Calculated properties

Calculations on Ir(111) precovered with 3.7 N/nm², with cyclo[CCH<sub>2</sub>CH<sub>2</sub>CHCHCH<sub>2</sub>CH<sub>2</sub>CH] adsorbed (supercell area of 1.61 nm²) with rev-vdW-DF2 yield a d(C_ads–Ir_surf), shortest of 2.06 Å and a d<sub>max</sub>(C-C) within the adsorbate of 1.55 Å.